Calculated properties

Formula, Symmetry, System, Method, Remark, Result
Os4O5, Cmcm, -, r2SCAN+rVV10, -, "near-Fermi-level density of states (DOS, window half-width ≈ 0.4 eV) 0.542 states/eV per atom"
Nb2V2Si4As3P, I4mm, -, DFT-PBEsol, -, elastic modulus C33 353.9 GPa; elastic modulus C44 84.58 GPa; Poisson's ratio (Voigt–Reuss–Hill average) 0.232; aggregate compressional wave velocity VP 7.129 km s⁻¹; shear sound speed (polycrystalline) 4.214 km s⁻¹; elastic Debye temperature θD 567.6 K
ZrSnS4, Imm2, -, optPBE-vdW, doubtful, electron band mass 0.98 m_e
LaCoIr, Imma, pressurized to 5 GPa, DFT-PBEsol, -, wavenumber of the lowest-lying optical phonon at the Brillouin zone centre (negative if imaginary) 73.03 1/cm
PbHg3Se3Te, Pmm2, -, r2SCANh, -, theoretical energy band gap 1.2 eV
Hg4Te2SSe, Cm, -, DFT-PBEsol, -, Hg-site bond length averaged over the 4 nearest neighbours 2.719 Å
Ga3NP2, P3m1, -, DFT-PBEsol, -, theoretical energy band gap 0.0 eV
LiAlSiGeO6, P2, "biaxial ε∥ = -0.5%, (010) plane", evGW0@r2SCAN, -, theoretical energy band gap 7.9 eV
TiAl5TaFe2, Cm, -, AM05, -, "near-Fermi-level density of states (DOS, window half-width ≈ 0.2 eV) 0.739 states/eV per atom; degree of spin polarisation around EF 8.51 %; largest atomic spin magnetic moment 1.296 Bohr magnetons"
Ag8In, I4/mmm, -, AM05, "doubtful: the k-mesh, or the interpolation on it, may be too coarse", "near-Fermi-level density of states (DOS, window half-width ≈ 0.2 eV) 0.278 states/eV per atom"
La8Sc2Sb2SeS3, C2/m, -, DFT-PBEsol, -, average volume per atom 28 Å3/atom
chalcopyrite lithium gallium diselenide, -, -, DFT-PBEsol, -, harmonic average of the effective mass of holes over crystal directions 0.429 m_e
Mg2Cu, P-3m1, -, hybrid DFT (HSE06), -, "near-Fermi-level density of states (DOS, window half-width ≈ 0.2 eV) 0.293 states/eV per atom"
InGa4P4Sb, Imm2, "biaxial ε∥ = +2%, (001) plane", hybrid DFT (HSE06), -, average volume per atom 23 Å3/atom
YNbGe, I4/mmm, -, SCAN, -, theoretical energy band gap 0.0 eV
Sr3Rh7Cu2, R-3m, -, hybrid DFT (HSE06), -, "near-Fermi-level density of states (DOS, window half-width ≈ 0.4 eV) 0.640 states/eV per atom"